DFT results

GGA-PBEsol predicts that a hafnium dopant on a carbon site (Hf$_{\mathrm{C}}$) in 4H-silicon carbide (4H polytype, hexagonal (h) C site, charge +2, Hf relaxed off the site, like an interstitial beside a vacancy) (remark: from a small supercell, whose images affect the defect strongly) has a Hf–C distance for the 2 nearest C atoms among the neighbors of Hf and of its initial site of 2.18 Å, a spring constant for stretching between hafnium and each of the 2 closest carbon atoms adjacent to it or to its initial position of 10.5 eV/Å², a d(Hf–Si) for the nearest Si atom among the neighbours of Hf and of its original site of 2.31 Å, a stretching constant k(Hf–Si) for the nearest Si among atoms neighboring Hf or its starting site of 18.2 eV/Å², a Hf–Si distance for the 2nd to 3rd nearest Si atoms among the neighbors of Hf and of its initial site of 2.40 Å and a Hf–Si stretching force constant for the 2nd to 3rd nearest Si atoms among the neighbors of Hf and of its initial site of 14.1 eV/Å².